DFT results

crystal & case & functional & remark & result \\
\hline
freestanding (010)-oriented monoclinic HfO2 (P21/c) thin film with a thickness of 3 cation layers & bare & r2SCAN+rVV10 & this method missed its lab check; it may have no barrier to the lower form; only metastable & percentage change from bulk in the separation of cation layers 1 and 2 (labelled from the surface inwards, mean of upper and lower faces) -0.3 % \\
wurtzite ZnO(0001) hydroxylated with 5.6 bridging OH per nm², after adsorption of 1.8 HF per nm² & removal of one surface atom as ZnF2(g), 1.08 nm² cell & RPBE//r2SCAN+rVV10 & not checked against measurements; a rebuilt layer, which a real surface needn't reach; an upper bound; the polar slab has an unscreened field & minimum removal energy over the sites sampled, any ligands coming from the surface 3.08 eV \\